Q: What does LDA (VWN) give for C15 TaCo2?
A: The average DOS within approximately ±0.2 eV of the Fermi level is 1.605 states/eV per atom and the largest local spin magnetic moment μ_spin is 0.000 μB.

Task: estimate the PBE+D3(BJ) result for trigonal In3GaSe2S2 [P3m1].
Answer: bulk modulus K 29 GPa

Task: estimate the DFT (PBE) result for monoclinic TiMo7 [P2/m].
Answer: average DOS within approximately ±0.2 eV of the Fermi level 0.557 states/eV per atom

Task: estimate the DFT (r2SCAN) result for monoclinic Y3InAlN5 [Cm] (at the lattice parameters of Sc3InAlN5).
Answer: mean nearest-neighbour (NN) spacing 2.113 Å and mean distance d_avg of the 6 nearest atoms from the Y site 2.271 Å

Q: What does DFT (PBEsol) give for tetragonal ordered Sc0.5Al0.5N [P4/mmm] (uniaxial strain ∥ [100]: -1%)?
A: The lattice constant c is 4.324 Å, the theoretical density is 4.207 g cm⁻³, the mean nearest-neighbour (NN) spacing is 2.136 Å, the shortest Al–X distance (X in the first shell) is 2.136 Å, the maximum first-shell bond length around aluminum is 2.162 Å and the average Poisson strain is 0.182 %.

Q: What does GFN1-xTB (tight binding) give for monoclinic ordered Sn0.2Ge0.4Si0.4 [Cm]?
A: The arithmetic mean of the Voigt and Reuss shear moduli is 32.07 GPa, the Young's modulus E in the Hill approximation is 84.02 GPa, the Hill-averaged Poisson ratio is 0.310, the Vickers hardness predicted by an empirical model is 4.842 GPa, the aggregate compressional wave velocity VP is 5.194 km s⁻¹ and the transverse acoustic velocity vT in polycrystalline form is 2.726 km s⁻¹.

Task: estimate the hybrid DFT (HSE06) result for 2H-tin(IV) sulfide [P-3m1] (biaxially strained by -2.4% in the (0001) plane).
Answer: calculated electronic band gap 2.08 eV
In experiments on unstrained SnS2 (CdI2 type, P-3m1), the band gap is 2.22 eV (single crystal, 300 K, indirect, allowed transitions, optical absorption).

Q: What does GFN1-xTB (tight binding) give for SnSi7 [Amm2] (on the lattice of GeSi7)?
A: The bulk modulus K is 97 GPa.